DFT results

1. monoclinic Ni3Al4(001) slab in No. 12, 9.0 Å film: PBE surface energy σ 1.54 J/m²